DFT results

When an O atom (neighbours Ga at 1.89 Å (which has 4 O), Zn at 1.92 Å (3 O), Zn at 2.06 Å (4 O), Zn at 2.29 Å (4 O); 2.72 Å from the defect) at an O vacancy (charge +2; the missing O was bonded to 1 Ga and 3 Zn; nearest metals Zn at 2.0 Å, Zn at 2.4 Å, Zn at 2.6 Å, Ga at 2.6 Å and Zn at 3.0 Å) in amorphous Ga-Zn oxide (Ga:Zn = 1:5) is calculated with r²SCAN (remark: such values missed their lab check; a learned potential made the glass), the quadrupole coupling C_Q of ¹⁷O is 3.05 MHz and the field-gradient asymmetry η is 0.61.
When Sr on La's site next to interstitial H in hexagonal La2O3 (P-3m1) (charge 0) is calculated with r²SCAN (remark: such values missed their lab check), the initial-state O 1s binding-energy shift from the perfect crystal (one atom 3.4 Å from the defect's centre) is 0.04 eV, the initial-state O 1s binding-energy shift from the perfect crystal (one atom 3.5 Å from the defect's centre) is -0.15 eV, the initial-state O 1s binding-energy shift from the perfect crystal (one atom 3.8 Å from the defect's centre) is 0.03 eV and the initial-state O 1s binding-energy shift from the perfect crystal (one atom 5.5 Å from the defect's centre) is 0.11 eV.
When an In atom (bonded to 5 O; 3.26 Å from the defect) at an O vacancy (charge +2; the missing O was bonded to 1 In and 3 Zn; nearest metals Zn at 1.6 Å, Zn at 2.2 Å, Zn at 2.2 Å, In at 3.2 Å and In at 3.3 Å) in amorphous In-Zn-O with In:Zn = 1:2 is calculated with HSE06 on r2SCAN geometries (remark: such values missed their lab check, which had only other elements; a learned potential made the glass; includes a lasting rearrangement of the glass), the quadrupole coupling C_Q of ¹¹⁵In is 324 MHz.
We ran HSE on Ir on Nb's site in ferroelectric LiNbO3 (R3c) (remark: a further charge may be stable) and found that its highest stable charge is 4 e and its lowest stable charge is -2 e.
We ran rev-vdW-DF2 on an ordered monolayer of the alcohol C10H5F17O (R-OH → RO* + H*, R = 1H,1H,2H,2H-perfluorodecyl, H* on a surface anion) on pristine AlN(10-10) (surface density 2.16 molecules per nm², 1 in each cell) (remark: this kind of calculation missed its lab check; such tilts were far too large) and found that its tilt of the tails from the surface normal is 61 degrees.
We ran r2SCAN-D4/SMD//B3LYP-D4 on the aqueous-phase reaction of NH2O⁻ with Si(SiH3)2F-SiH3 (Si cluster model) that breaks the Si-Si bond (explicit solvation by 3 further H2O, 1 mol dm⁻³ etchant, by an associative mechanism) (remark: this method missed its lab check) and found that its Gibbs energy of the first intermediate relative to the separated reactants (adduct, 25 °C) is -11.7 kJ/mol, its Gibbs energy of the second transition state relative to the separated reactants (Si-O forms, 25 °C) is 7.4 kJ/mol, its Gibbs energy of the second intermediate relative to the separated reactants (adduct, 25 °C) is -1.2 kJ/mol, its Gibbs energy of the third transition state relative to the separated reactants (Si-Si breaks, 25 °C) is 32.2 kJ/mol, its Gibbs energy of the third intermediate relative to the separated reactants (with the bond broken and a new group on the center, 25 °C) is -3.6 kJ/mol and its Gibbs energy of the fourth transition state relative to the separated reactants (H transfer, 25 °C) is -2.9 kJ/mol.
We ran transition-state theory on rev-vdW-DF2//r2SCAN+rVV10 on the reaction O-SiH2(NMe2)* + NH3 → O-SiH2(NH2)* + HNMe2 (co-reactant's ligand exchange; following O-H* + SiH2(NMe2)2 → O-SiH2(NMe2)* + HNMe2; the grafted Si is bonded to one O of the surface) on α-cristobalite SiO2(101) with 4.9 single silanols per nm² (1.63 nm² cell) (remark: r2SCAN+rVV10 missed its lab check on barriers; a higher saddle may lie on the way) and found that its log10 of the rate constant of crossing the barrier in s⁻¹ (from the adsorbed state, 300 °C) is 3.9 and its log10 of the rate constant of crossing the barrier in s⁻¹ (from the adsorbed state, 400 °C) is 4.9.
When perovskite LaLuO3 ((111) film at +2% biaxial strain, space group P21/c, pseudocubic axes a ≤ b ≤ c) is calculated with PBEsol on r2SCAN+rVV10 geometries (remark: this method missed its lab check), the optical permittivity along a is 4.69, the optical permittivity along b is 4.69 and the optical permittivity along c is 4.51.
We ran optB88-vdW//rev-vdW-DF2 on the reaction CoCp(CO)2* → Co(CO)2* + (Cp)* on Co/Si-terminated CoSi(100) precovered with 6.4 Cl per nm² (1.56 nm² cell) (remark: the same calculation in rev-vdW-DF2 missed its lab check on clean surfaces' barriers; the surface itself rearranges; the layer rearranges into a higher form than its reference, and a lower one may exist; DFT didn't follow the whole path) and found that its activation barrier from the adsorbed reactant is 1.55 eV.
When a Ga atom (bonded to 4 O; 2.53 Å from the defect) at an O vacancy holding two H (charge 0; as two H on metals; the missing O was bonded to 1 Ga and 3 Zn; nearest metals Zn at 1.9 Å, Zn at 2.0 Å, Zn at 2.5 Å, Ga at 3.2 Å and Zn at 3.3 Å) in amorphous mixed oxide of indium, gallium and zinc in the atomic proportions 2:1:3 is calculated with HSE06 on r2SCAN geometries (remark: such values missed their lab check; a learned potential made the glass; the sign means little, as η is near 1), the quadrupole coupling C_Q of ⁷¹Ga is -23.5 MHz.
We ran GGA-PBEsol on Ti-for-Si substitution at the (114)[1-10] symmetric tilt grain boundary in MoSi2 with the C11b structure (area per solute atom of 0.81 nm²) (remark: not checked against measurements) and found that its segregation energy from a substitutional site in bulk MoSi2 (negative if bound) (most stable site) is -1.48 eV.
When interstitial hydrogen in amorphous indium gallium zinc oxide (In:Ga:Zn = 10:1:1) (mean of the samples) is calculated with r2SCAN + transition-state theory (remark: a learned potential made the glass; the activation energy is too high, to judge by measurements), the log10 of the defect's diffusivity in cm²/s (at 100 °C, Fermi level at the conduction band minimum, with trapping at charge -1) is -18.3, the log10 of the defect's diffusivity in cm²/s (at 200 °C, Fermi level at the conduction band minimum, with trapping at charge -1) is -14.7, the log10 of the defect's diffusivity in cm²/s (at 300 °C, Fermi level at the conduction band minimum, with trapping at charge -1) is -12.4 and the log10 of the defect's diffusivity in cm²/s (at 400 °C, Fermi level at the conduction band minimum, with trapping at charge -1) is -10.8.
When an O atom (neighbours Ga at 1.83 Å (which has 4 O), Ga at 1.89 Å (4 O), Ga at 2.14 Å (5 O); 1.45 Å from the defect) at an O vacancy (charge +2; the missing O was bonded to 1 In and 2 Ga; nearest metals Ga at 1.7 Å, Ga at 2.3 Å, In at 2.5 Å, Ga at 3.0 Å and Ga at 3.2 Å) in amorphous In-Ga oxide (In:Ga = 1:5) is calculated with r²SCAN (remark: not checked against measurements; a learned potential made the glass; without the cell's charged background, about 0.2 eV higher per unit of positive charge; with the core hole its sign may differ), the initial-state O 1s binding-energy shift (relative to its element's mean in the defect-free film) is 0.14 eV and the initial-state O 1s binding-energy shift (relative to the same atom without the defect) is 0.60 eV.
We ran GGA-PBEsol on TiB2 (P6/mmm) (AlB2-type structure, in tension along [10-10], other stresses relaxed) and found that its true tensile stress (at 1% tensile strain) is 6.36 GPa, its true tensile stress (at 2.5% tensile strain) is 15.2 GPa, its true tensile stress (at 5% tensile strain) is 28.5 GPa, its true tensile stress (at 7.5% tensile strain) is 39.7 GPa, its true tensile stress (at 10% tensile strain) is 48.3 GPa and its true tensile stress (at 12.5% tensile strain) is 54.4 GPa.
When MoO2Br2 adsorbed on the CH3-precovered Si-terminated Mo3Si(110) surface (7.4 CH3/nm²) (1.35 nm² of surface per periodic cell) is calculated with RPBE//rev-vdW-DF2 (remark: the same calculation in rev-vdW-DF2 missed its lab check on clean surfaces; the surface itself rearranges; the layer rearranges into a higher form than its reference, and a lower one may exist; it may split as it lands; the layer has a lower arrangement that the search missed), the change in adsorption energy from the clean surface (positive if weaker) is 3.95 eV.
When a free-standing 0.65 nm diameter [10-10] nanowire of Pt2Al3 (P-3m1) (15 atoms per repeat, as Al9Pt6, 300 K, current along the wire) is calculated with r²SCAN (remark: not checked against measurements; partly reconstructed from the ideal cut; very sensitive to the Fermi level), the ballistic conductance is 3.69 G₀, the ballistic conductance per cross-sectional area is 0.873 ×10¹⁵ S/m², the ratio to the bulk's ballistic conductance per area is 1.81 and the ratio to the bulk's conductivity (at the same constant relaxation time) is 0.917.